DFT results

1. W₂Mo₂Te₃SSe₄ (space group Pm, No. 6): PBE+D3(BJ) V/N 21 Å³/atom